hydroxylated m-ZrO2(-111), bridging OH coverage 4.5 nm⁻², tetrakis(dimethylamido)hafnium adsorbed on a full inhibitor layer of trimethoxy(propyl)silane (bound by Si(nPr)(OMe)3 + H* → SiC5H13O2* + CH4O; 2.3 per nm²), simulation cell cross-section 1.33 nm²; transition-state theory on ωB97M-V//r²SCAN+rVV10 (remark: not checked against measurements; with estimated vibrations); log10 of the molecular desorption rate constant in s⁻¹ at 150 °C: 11.6; log10 of the molecular desorption rate constant in s⁻¹ at 250 °C: 13.0
B3-type AlN with cation-site occupancies of 16.7% Ca and 16.7% Zr, fully relaxed, single Al32Ca8Zr8N48 SQS; r²SCAN+rVV10; Bader charge of Al (average): 2.48 e; Bader charge of Zr (average): 2.25 e; Bader charge of Ca (average): 1.43 e; Bader charge of N (average): -2.27 e
SrTiO3 in the amorphous state; HSE06 on r²SCAN+rVV10 cells (remark: a learned potential made the glass); calculated band gap measured between the tail-state edges: 4.80 eV
amorphous Ta2O5 with 4.7 OH/nm², tricarbonyl(trimethylenemethane)ruthenium adsorbed on a full inhibitor layer of acetic acid (bound by AcOH + OH* → C2H3O2* + H2O; 3.9 per nm²), less one molecule per cell,, lateral cell area 1.27 nm², under 10 Pa of gas; transition-state theory on rev-vdW-DF2//r²SCAN+rVV10 (remark: not checked against measurements; one patch of a glass that a learned potential made; the slab has a lower form; with estimated vibrations); common logarithm of the fraction of sites occupied by the intact molecule at equilibrium at 250 °C, disregarding reactions: -4.8
gas-phase reaction CoI2 + SiH4 → CoHI + SiH3I; PBE0-D3(BJ) (remark: spin-orbit coupling is treated only roughly); absolute wavenumber of the transition state's imaginary normal mode: 126 cm-1; Si-H distance of the breaking bond at the TS: 1.802 angstrom; Co-I distance of the breaking bond at the TS: 2.589 angstrom; TS Co-H bond distance (bond being made): 1.628 angstrom; TS I-Si bond distance (bond being made): 2.683 angstrom
gas-phase dissociative electron attachment e⁻ + Rh(Me-amd)2 → Rh(Me-amd)⁻ + Me-amd, Me-amd: N,N'-dimethylacetamidinato; r²SCAN-D4//ωB97X-D3(BJ) (remark: not checked against measurements; a ground state's spin is unsure); 0 K thermochemical threshold energy: 3.61 eV
surface step CH3C* + O* → CH2C* + OH* on the (211) face of rhodium; harmonic transition-state theory on rev-vdW-DF2 (remark: this method missed its lab check on barriers); log₁₀(k_1/s⁻¹), forward step, per site with θ = 1 for each adsorbed reactant, T = 200 °C: 5.1; log₁₀(k_1/s⁻¹), forward step, per site with θ = 1 for each adsorbed reactant, T = 300 °C: 6.4; log₁₀(k_1/s⁻¹), forward step, per site with θ = 1 for each adsorbed reactant, T = 400 °C: 7.3; log10 of the site-normalized backward rate constant in s⁻¹ at unit coverages, 300 °C: 4.8
gas-phase dissociative electron attachment e⁻ + MoCpCl(CO)2 → MoCl(CO)2⁻ + Cp; r²SCAN-D4//ωB97X-D3(BJ) (remark: not checked against measurements; a ground state's spin is unsure); 0 K thermochemical threshold energy: 1.34 eV
BHF(ads) → BF(ads) + H(ads) on the Pt(111) surface; optB88-vdW//rev-vdW-DF2 (remark: the same calculation in rev-vdW-DF2 missed its lab check; the saddle is mainly another motion than the bond's breaking); intrinsic activation energy of the surface step, from the adsorbed reactant: 0.07 eV
gas-phase reaction Cu(acac)(py) → Cu(acac) + pyridine, acac: acetylacetonato, py: pyridine; a collision-limit estimate on ωB97M-V//PBE0-D3(BJ) (remark: not checked against measurements); log₁₀ of the upper-bound high-pressure-limit rate coefficient in s⁻¹ at 200 °C: 4.5; log₁₀ of the upper-bound high-pressure-limit rate coefficient in s⁻¹ at 300 °C: 6.9; log₁₀ of the upper-bound high-pressure-limit rate coefficient in s⁻¹ at 400 °C: 8.6
amorphous mixed oxide of indium, gallium and zinc in the atomic proportions 1:3:2, O atom (bonded to 3 Ga; 3.09 Å from the defect) at an O vacancy (charge +2; the missing O was bonded to 1 In, 1 Ga and 1 Zn; nearest metals In at 2.2 Å, Ga at 2.5 Å, Zn at 2.7 Å, Zn at 3.0 Å and Ga at 3.8 Å); DFT (r2SCAN) (remark: not checked against measurements; a learned potential made the glass; includes a lasting rearrangement of the glass; without the cell's charged background, about 0.2 eV higher per unit of positive charge; with the core hole its sign may differ); initial-state chemical shift of the O 1s binding energy from its mean in the defect-free film: 0.67 eV; initial-state O 1s core-level shift (CLS) from the same atom's binding energy in the pristine structure: 0.17 eV
the aqueous cleavage of the Si-O bond of Si(C3H7)(OH)2-OSiH3 (a cluster model of a low-k film or a silane's monolayer) by HF, 3 further explicit waters, etchant at 1 mol/L, associative path; PBE0-D3(BJ)/SMD//B3LYP-D4 (remark: this method missed its lab check); Gibbs free energy barrier at 25 °C (largest rise from the reactants or any preceding minimum): 67.2 kJ mol⁻¹; log10 of the per-bond transition state theory rate in s⁻¹ at 25 °C in 1 M etchant: 1.0
Fe interstitial inside the layer of free-standing monolayer 2H-WSe2; rev-vdW-DF2 (remark: the same atoms are lower as another defect; not checked against measurements); binding energy of the free neutral atom to the sheet (positive if bound): 1.48 eV
substrate-free HfO2 film 5 cation layers thick, cut parallel to the (-111) plane of the monoclinic P21/c crystal, biaxial strain ε = +3%, bare surfaces; r²SCAN on r²SCAN+rVV10 geometries (remark: not checked against measurements); surface formation energy (mean of both faces, relative to the equally strained crystal): 1.38 J m-2; energy relative to the unstrained bulk monoclinic (P21/c) phase: 462.3 meV per cation; ΔE_bulk of the parent crystal at the same strain vs. the strain-free m-phase (P21/c): 63.1 meV per cation; size of the vacuum-level shift from one face to the other: 0.00 eV
H3PO4-aided reaction of Si(NH2)2F-N(SiH3)2 (SiN cluster model) with liquid water to break the Si-N bond, 3 additional explicit water molecules, 1 M etchant, associative mechanism; ωB97M-V/C-PCM//B3LYP-D4 (remark: this method missed its lab check; in ωB97M-V/SMD it lies below a neighboring minimum, so is no barrier from that side); ΔG(separated reactants → TS2) at 25 °C (H transfer): 7.7 kJ mol⁻¹; G(TS5) − G(separated reactants) for H transfer at 25 °C: -44.5 kJ mol⁻¹
CH3Cl(ads) on W(110); detailed balance with unit sticking on optB88-vdW//rev-vdW-DF2 (remark: the same calculation in rev-vdW-DF2 missed its lab check on binding energies); log10(k_d/s⁻¹) for desorption at 200 °C: 8.5; log10(k_d/s⁻¹) for desorption at 300 °C: 9.6; log10(k_d/s⁻¹) for desorption at 400 °C: 10.3
bare Cu(111) surface, ordered monolayer of the phosphonic acid C8H19O3P (R-PO(OH)2 → RPO3H* + ½ H2, R = octyl), 5.21 molecules/nm², 2 per cell; rev-vdW-DF2 (remark: not checked against measurements); monolayer formation energy per molecule from the uncoated substrate and the vapor (negative values favorable): -1.87 eV; reaction energy per unit area relative to the uncoated surface and gas-phase molecules (negative = favorable): -9.7 eV/nm²; work function of the surface without the monolayer: 5.07 eV
an O vacancy in amorphous In-Ga-Zn oxide (In:Ga:Zn = 2:1:3), 162-atom sample no. 5; r²SCAN + transition-state theory (remark: a learned potential made the glass; not checked against measurements); log10 D (cm²/s) at 100 °C, E_F at the CBM, with trapping in charge state 0: -21.0; log10 D (cm²/s) at 200 °C, E_F at the CBM, with trapping in charge state 0: -16.9; log10 D (cm²/s) at 300 °C, E_F at the CBM, with trapping in charge state 0: -14.2; log10 D (cm²/s) at 400 °C, E_F at the CBM, with trapping in charge state 0: -12.4
amorphous Si3N4 with surface densities of 4.3 NH2 and 4.3 NH per nm², reaction Ru(chd)(CO)3 → RuC9H8O3(NH2)* (in which the surface's Si-N bond parts, with what it took from the surface in brackets; Ru(chd)(CO)3 = tricarbonyl(1,3-cyclohexadiene)ruthenium) at a full inhibitor layer of butanal (bound by butanal → C4H8O*; 0.9 per nm²), lateral cell area 1.16 nm², under 10 Pa of gas; transition-state theory on ωB97M-V//r²SCAN+rVV10 (remark: not checked against measurements; its edge-sharing tetrahedra may be unusually reactive; one patch of a glass that a learned potential made; the product can fall back, so it assumes a further step that takes 1 s; the slab has a lower form; with estimated vibrations); log10 of the net turnover frequency in s⁻¹ at 150 °C, neglecting competing reactions: -19.9; log10 of the net turnover frequency in s⁻¹ at 250 °C, neglecting competing reactions: -19.1; log10 of the net turnover frequency in s⁻¹ at 350 °C, neglecting competing reactions: -18.6
InGaZnO4 (amorphous, low density, 4.75 g/cm³), Zn atom (bonded to 5 O at 1.95 to 2.35 Å), defect-free, melt-quenched sample 6; r²SCAN with semicore states (remark: such values missed their lab check; a learned potential made the glass); ⁶⁷Zn NQCC (C_Q): -21.7 MHz
amorphous mixed oxide of indium, gallium and zinc in the atomic proportions 10:1:1, In atom (bonded to 5 O and 1 H; to 6 O without the defect; 2.20 Å from the defect) at interstitial H (charge -1; as H on metal; nearest metals In at 1.7 Å, In at 2.2 Å, Zn at 2.3 Å, Zn at 3.4 Å and In at 3.5 Å); DFT (r2SCAN) (remark: such values missed their lab check, which had only other elements; a learned potential made the glass; usually not the lowest form at this charge; includes a lasting rearrangement of the glass); ¹¹⁵In NMR quadrupolar coupling parameter C_Q: -266 MHz; η (EFG): 0.57
t-HfO2 (space group P42/nmc) co-doped with 6.25% La and 3.12% Si on cation sites plus 1.56% compensating V_O per O site, fully relaxed, single Hf29La2SiO63 SQS; hybrid DFT (HSE06) (remark: the same calculation in r2SCAN+rVV10 missed its lab check; the tetragonal cell is distorted, and is tetragonal only on average; the cell is held, and may deform if free; linear only in small fields; functionals disagree widely); direction-averaged clamped-strain static permittivity: 33.2; minimum principal static dielectric constant (clamped, constant strain): 22.2; intermediate principal static dielectric constant at constant strain: 34.0; highest principal static relative permittivity at constant strain: 43.4
2H-molybdenum diselenide in P63/mmc, no. 194, substitutional Zn on the Mo site (Zn_Mo); r²SCAN+rVV10 with HSE06 band edges; highest stable defect charge state: 1 e; lowest stable charge state: -2 e
Ca and Hf co-doped wurtzite AlN (8.33% and 8.33% of cation sites, respectively), zero stress, single Al40Ca4Hf4N48 SQS, homogeneous polarization switching via the nonpolar h-BN-like phase; r²SCAN+rVV10 (remark: not checked against measurements); activation barrier for ferroelectric switching: 191.1 meV per formula unit; E_reversed − E_initial (dopants fixed in place): 15.9 meV per formula unit; ferroelectric polarization P_s along c, half of the total reversal 2P_s: 122.4 μC cm⁻²
gas-phase reaction Cr(Me-amd)3 + H2O → Cr(OH)(Me-amd)2 + HMe-amd, Me-amd: N,N'-dimethylacetamidinato; transition-state theory on PBE0-D3(BJ) (remark: not checked against measurements; the saddle lies below the separated products; a lower saddle may have been missed; the barrier from the reactants' complex may be much higher); log10(k′/s⁻¹), with k′ the pseudo-first-order rate constant at 100 Pa co-reactant and 200 °C: -2.1; log10(k′/s⁻¹), with k′ the pseudo-first-order rate constant at 100 Pa co-reactant and 300 °C: -1.5; log10(k′/s⁻¹), with k′ the pseudo-first-order rate constant at 100 Pa co-reactant and 400 °C: -1.1
CF3(ads) on Mo(110); rev-vdW-DF2; net adsorbate charge (Bader partitioning of the electron density): -0.71 e; work function change upon adsorption at one adsorbate per 1.12 nm²: 0.15 eV; highest harmonic vibrational frequency of the adsorbate: 1075 cm-1
a-In-Zn-O (cation ratio In:Zn = 1:5), O atom (bonded to 3 Zn; to 4 Zn without the defect; 3.42 Å from the defect) at interstitial H (charge -1; as H on metal; nearest metals Zn at 1.7 Å, Zn at 1.9 Å, In at 2.5 Å, Zn at 2.6 Å and Zn at 2.7 Å); LAK on r²SCAN geometries (remark: such values missed their lab check; a learned potential made the glass; usually not the lowest form at this charge; the sign means little, as η is near 1); ¹⁷O QCC (C_Q): 3.22 MHz
monoclinic (P21/c) HfO2 with Al on 3.12% of the cation sites and Ta on 3.12% of the cation sites, stress-free, one quasi-random Hf30AlTaO64 cell; r²SCAN+rVV10; Bader charge of Al (average): 2.60 e; Bader charge of Hf (average): 2.72 e; Bader charge of Ta (average): 3.04 e; Bader charge of O (average): -1.36 e
coherent, periodic (111) multilayer of perovskite-phase SrTiO3 and BaZrO3, 3 and 1 cation planes in turn, stress-free, space group P1, pseudocubic axes a ≤ b ≤ c, single domain at 0 K and fixed strain; DFT (PBEsol) (remark: the same calculation in r2SCAN+rVV10 missed its lab check; functionals disagree on how polar it is; the cell is polar, so this may be a frozen ferroelectric's response; its symmetry isn't settled; omits the quantum motion that keeps real SrTiO3 non-polar); static relative permittivity ε_r (lowest principal value): 190; intermediate principal static dielectric constant: 477; largest principal static dielectric constant: 570
the gas-phase dissociative electron attachment e⁻ + SnF2(OH)2 → SnF(OH)2⁻ + F; CCSD(T)//ωB97X-D3(BJ) (remark: not checked against measurements); 0 K thermochemical threshold energy: 1.45 eV
gas-phase ligand exchange between WF6 and AlI3 to form WF5I and AlFI2; ωB97X-D3(BJ); first reactant's reacting W–F bond length: 1.84 angstrom; first-reactant Mayer bond order for the W–F bond that undergoes reaction: 1.09; first reactant's Hirshfeld charge on tungsten: 0.99 e; r(Al-I) for the reacting bond of reactant 2: 2.43 angstrom; Mayer bond order of the second reactant's reacting aluminum–iodine bond: 1.29; Hirshfeld charge of the aluminum atom in the second reactant: 0.35 e
MoO2Br2* dissociation to MoO2Br* + Br* over the hexagonal MoSi2(10-11) surface with Si termination; harmonic transition-state theory on r²SCAN+rVV10//rev-vdW-DF2 (remark: the same calculation in rev-vdW-DF2 missed its lab check on barriers; the surface itself rearranges); log10 of the site-normalized backward rate constant in s⁻¹ at unit coverages, 300 °C: 7.3